DFT results

DFT-r2SCAN gives an O atom (bonded to 2 In, 1 Ga and 1 Zn at 1.88 to 2.21 Å) in a-InGaZnO$_4$ obtained at a quenching rate of 270 K ps⁻¹ (defect-free quenched configuration #8) (remark: such values missed their lab check; a learned potential made the glass) a ¹⁷O QCC (C_Q) of -3.30 MHz and an EFG asymmetry parameter η of 0.22.